First-principles data

1. adsorbate-free β-Si3N4(0001), etch step *Si + *NH2 + HBr(g) → *Si-Br + NH3(g) (HBr turning NH2 into NH3; once the site has reacted with 2 HBr), periodic slab with a lateral area of 1.50 nm²: HSE06-D3(BJ)//r2SCAN+rVV10 (remark: not checked against measurements; the surface is metastable, as it has a lower form) reaction barrier measured from the adsorbed initial state 0.69 eV, ΔE_TS vs. isolated reactants -0.26 eV, reverse barrier height measured from the adsorbed product state 2.10 eV